Computed values

Crystal & Symmetry & Case & Theory & Remark & Highest zone-center phonon [cm-1] \\
\hline
Sn4STe3 & R3m & - & r²SCAN & without LO-TO splitting & 207 \\
tetragonal NbCoMnSi₂ & I4̄m2 & - & GGA-PBEsol & not the ground state; without LO-TO splitting & 535 \\
BiCN2F & Cmcm & - & SevenNet-0 (machine-learned potential) & without LO-TO splitting & 1944 \\
CuAg$_{6}$ & C2/m & - & EAM (force field) & without LO-TO splitting & 174 \\
Ga2Al2P3Sb & R3m & - & PET-MAD-S 1.6 (machine-learned potential) & without LO-TO splitting & 445 \\
AgTlSe & P4/nmm & - & LDA & without LO-TO splitting & 149 \\
ordered Si$_{1.5}$Ge$_{0.5}$C & C222 & - & PET-OMAD-S (machine-learned potential) & without LO-TO splitting & 693 \\
MnSc$_{2}$Mg$_{2}$ & I4/mmm & - & PET-OMat-S (machine-learned potential) & without LO-TO splitting & 236 \\
GaAlPAs & Pmm2 & -1% biaxial strain in the (001) plane & GGA-PBEsol & without LO-TO splitting & 426 \\
InScGe & Cmcm & - & GGA-PBEsol & without LO-TO splitting & 226 \\
XeF$_{2}$ & I4/mmm & P = 2 GPa & rVV10 & without LO-TO splitting & 458 \\
PdSn3P4 & I-42m & - & SevenNet-l3i5 (machine-learned potential) & without LO-TO splitting & 281 \\